CaN6 (P21/m); DFT-PBEsol; theoretical E_gap 3.4 eV
Mg₆SiO₈ (Fm3̄m); hybrid DFT (HSE06); theoretical E_gap 6.8 eV